Computed values

When GaAlAuPt3Mg4 (space group No. 1) is calculated with PBEsol, the DOS within ~0.4 eV of EF is 0.314 states/eV per atom, the Voigt–Reuss–Hill shear modulus is 45.10 GPa, the VRH-averaged elastic modulus E is 118.3 GPa, the maximum zone-centre phonon frequency ω_max of the modelled cell is 408.9 cm⁻¹, the ΔE_mix vs. C2 Mg4Pt3AuGa2 and C2 Mg4Pt3AuAl2 is -0.737 meV per atom and the VRH Poisson's ratio is 0.311. We ran PBEsol on SnMgO3 (space group No. 12) and found that its E_form is -2.14 eV/atom.